crystal & space group & system & method & result \\
\hline
SnGe3 & P-4m2 & - & LAK & atomic volume 27.5 Å^3/atom \\
Co₃RuGeSi₃ & R3, No. 146 & - & r²SCAN & magnetic moment 0.20 μ_B/atom \\
VNbTa₂C₂ & P3m1, No. 156 & - & PET-OMat-S (machine-learned potential) & formation energy from the elements -0.54 eV per atom \\
PbFe₂SrO₆ & P4/mmm, No. 123 & at 8 GPa & LDA & unit-cell parameter a 3.711 angstrom; unit-cell edge length c 7.426 angstrom; D_calc 8.158 g/cc; mean NN distance 2.005 angstrom; distance from strontium to the closest atom in its first coordination shell 2.611 angstrom; longest Sr–neighbour distance in the first coordination sphere 2.624 angstrom \\
SnNi₂Li₂O₆ & Cmce, No. 64 & - & PBE+U & magnetic moment 0.18 μ_B/atom \\
TaAgS₃ & R3c, No. 161 & - & HSE06@PBE & computed minimum direct band gap 1.794 eV \\
NbWS₃Te & P6̄m2, No. 187 & -1.6% strain applied along the [112̄0] axis & PBE+D3(BJ) & ⟨ε⊥⟩ 0.369 % \\
Co4HfAl3 & Im-3m & - & PET-OMat-S (machine-learned potential) & atomic volume 12.7 Å^3/atom \\